Calculated properties

Task: estimate the ωB97M-V/C-PCM//B3LYP-D4 result for the aqueous cleavage of the Ge-Si bond of Ge(GeH3)(SiH3)(OH)-SiH3 (a cluster model of SiGe) by OH⁻ (3 further explicit waters, etchant at 1 mol/L, associative path) (remark: this method missed its lab check; no saddle was found, so a constrained structure stands in for it).
Answer: Gibbs energy of the second transition state relative to the separated reactants (Ge-Si breaks, 25 °C) 73.7 kJ/mol